Simulation summary

Ta$_2$RhSi$_2$ (#127) / optB88-vdW / mean density of states in a window of roughly ±0.2 eV centred on E$_F$: 0.606 states/eV per atom
Ti$_5$Ru$_4$Al (#123) / PBEsol / mean density of states in a window of roughly ±0.2 eV centred on E$_F$: 0.485 states/eV per atom / G$_{VRH}$: 96.62 GPa / E$_{VRH}$: 249.2 GPa / elastic stiffness c11: 368.9 GPa / elastic stiffness c12: 115.5 GPa / elastic stiffness c13: 141.4 GPa